| compound | space group | method | mean distance from Hg to its 4 nearest neighbours [Å] | mean distance from Mg to its 4 nearest neighbours [Å] |
|---|---|---|---|---|
| CdMgHg2STe3 | Pm, #6 | DFT-PBE | 2.792 | 2.739 |